Calculated properties

## monoclinic HfO2 (P21/c), W on Hf's site next to a vacancy of O, on the O site with 3 Hf neighbours at a mean 2.08 Å, net spin 3 μB at charge -1 and 2 μB at charge -2
HSE results
remark: the spin is unsure; such energies were too low in their lab check
vertical absorption energy for exciting an electron from the defect at charge -2 to the conduction band: 1.82 eV